First-principles data

crystal	space group	case	theory	remark	result
GaAlBSb$_3$	Imm2	-	r²SCAN	doubtful: the gap is so narrow that the bands may be inverted	mean electron mass 0.07 m_e
KYO2	P63/mmc	-	DD-r2SCANH	-	calculated band gap 7.3 eV
YInO$_2$S	P4mm	-	DSH	-	calculated band gap 3.9 eV
Mo$_2$WAl	P4/mmm	-	LDA (VWN)	-	calculated band gap 0.0 eV
ZrSnO$_4$	Cmmm	-	DD-RSH-CAM	-	calculated smallest direct gap 5.258 eV
ZrSiNbN3	P3m1	-	HSE06	-	volume 10 Å³/atom
La$_2$TaNb$_3$Rh$_4$	C222	-	r²SCAN	-	volume 21 Å³/atom
K$_2$TeBr$_4$I$_2$	I4/m	-	r²SCAN	-	density 3.841 g/cm³; mean distance to the nearest neighbour 2.948 Å; lattice constant a 7.637 Å; lattice constant c 11.55 Å; mean distance from the K site to its 8 nearest neighbours 3.663 Å
MoIr$_5$	Cmmm	at p = 4 GPa	r²SCAN	-	volume 14 Å³/atom
AuRhS$_2$	R$\bar{3}$m	-	HSE06	-	mean electron mass 0.36 m_e
TiNb$_2$AlC$_3$	R3m	-	r²SCAN	-	density of states within about 0.2 eV of the Fermi level 0.628 states/eV per atom
CdPbSn$_2$Te$_4$	P2/m	keeping the MgPbSn$_2$Te$_4$ lattice	r²SCAN	-	mean distance to the nearest neighbour 3.133 Å; mean distance from the Cd site to its 6 nearest neighbours 3.109 Å